## Sc2YSe3Cl3 in P-1
r2SCAN+rVV10 results
calculated Eg^dir: 2.07 eV

## metaboric acid (HBO2) in Pmn21
HSE results
calculated Eg^dir: 8.15 eV
density ρ: 2.85 g/cm3
E_hull (compound itself excluded from the hull): 174 meV/atom
lab value: HBO2 (metaborite, cubic, P-43n): density = 2.47 g/cm³

## copper diphosphide (CuP2) in P21/c
HSE results
calculated Eg^dir: 1.56 eV

## AlGeF7 in Imma
HSE results
calculated Eg^dir: 8.43 eV